Simulation summary

Rb$_{4}$RuO$_{5}$ (C2), 99Ru Mössbauer spectrum by r²SCAN => chemical isomer shift of Ru relative to ruthenium metal 0.37 mm/s, Mössbauer quadrupole coupling of ruthenium -2.02 mm/s, main component V$_{zz}$ of the EFG tensor at Ru -26.1 ×10²¹ V/m², η$_{Q}$(Ru) 0.28
HfTiFeRu (P4mm), 99Ru Mössbauer spectrum by r²SCAN => chemical isomer shift of Ru relative to ruthenium metal 0.01 mm/s, Mössbauer quadrupole coupling of ruthenium 0.08 mm/s, main component V$_{zz}$ of the EFG tensor at Ru 1.04 ×10²¹ V/m², η$_{Q}$(Ru) 0.00
Nb3Ru2Au (P4/mmm), 99Ru Mössbauer spectrum by r²SCAN => chemical isomer shift of Ru relative to ruthenium metal 0.08 mm/s, Mössbauer quadrupole coupling of ruthenium 0.15 mm/s, main component V$_{zz}$ of the EFG tensor at Ru 1.98 ×10²¹ V/m², η$_{Q}$(Ru) 0.00
NbFeRuSn (F$\bar{4}$3m), 99Ru Mössbauer spectrum by r²SCAN => chemical isomer shift of Ru relative to ruthenium metal -0.34 mm/s, Mössbauer quadrupole coupling of ruthenium -0.08 mm/s, main component V$_{zz}$ of the EFG tensor at Ru -1.09 ×10²¹ V/m², η$_{Q}$(Ru) 0.00
V$_{3}$RuIr$_{2}$ (P4/mmm), 99Ru Mössbauer spectrum by r²SCAN => chemical isomer shift of Ru relative to ruthenium metal 0.17 mm/s, Mössbauer quadrupole coupling of ruthenium 0.58 mm/s, main component V$_{zz}$ of the EFG tensor at Ru 7.49 ×10²¹ V/m², η$_{Q}$(Ru) 0.00
ScZr$_{4}$Ru (C2/m), 99Ru Mössbauer spectrum by r²SCAN => chemical isomer shift of Ru relative to ruthenium metal 0.04 mm/s, Mössbauer quadrupole coupling of ruthenium 0.60 mm/s, main component V$_{zz}$ of the EFG tensor at Ru 7.76 ×10²¹ V/m², η$_{Q}$(Ru) 0.19
Y$_{4}$RuSe$_{3}$ (Cmmm), 99Ru Mössbauer spectrum by r²SCAN => chemical isomer shift of Ru relative to ruthenium metal 0.40 mm/s, Mössbauer quadrupole coupling of ruthenium 1.64 mm/s, main component V$_{zz}$ of the EFG tensor at Ru 21.2 ×10²¹ V/m², η$_{Q}$(Ru) 0.49
Ru2BrCl5 (Pmmn), 99Ru Mössbauer spectrum by r²SCAN+rVV10 => chemical isomer shift of Ru relative to ruthenium metal -0.64 mm/s, Mössbauer quadrupole coupling of ruthenium 0.79 mm/s, main component V$_{zz}$ of the EFG tensor at Ru 10.2 ×10²¹ V/m², η$_{Q}$(Ru) 0.05
V$_{3}$MoRu (C2/m), 99Ru Mössbauer spectrum by r²SCAN => chemical isomer shift of Ru relative to ruthenium metal 0.16 mm/s, Mössbauer quadrupole coupling of ruthenium -0.13 mm/s, main component V$_{zz}$ of the EFG tensor at Ru -1.63 ×10²¹ V/m², η$_{Q}$(Ru) 0.10
La7RuPt4 (Cm), 99Ru Mössbauer spectrum by r²SCAN => chemical isomer shift of Ru relative to ruthenium metal 0.34 mm/s, Mössbauer quadrupole coupling of ruthenium 0.25 mm/s, main component V$_{zz}$ of the EFG tensor at Ru 3.22 ×10²¹ V/m², η$_{Q}$(Ru) 0.45
BaLaZnRuO6 (P1), 99Ru Mössbauer spectrum by r²SCAN => chemical isomer shift of Ru relative to ruthenium metal 0.02 mm/s, Mössbauer quadrupole coupling of ruthenium -0.04 mm/s, main component V$_{zz}$ of the EFG tensor at Ru -0.47 ×10²¹ V/m², η$_{Q}$(Ru) 0.78
Nb$_{3}$Ru (Cmcm), 99Ru Mössbauer spectrum by r²SCAN => chemical isomer shift of Ru relative to ruthenium metal 0.06 mm/s, Mössbauer quadrupole coupling of ruthenium -0.33 mm/s, main component V$_{zz}$ of the EFG tensor at Ru -4.21 ×10²¹ V/m², η$_{Q}$(Ru) 0.02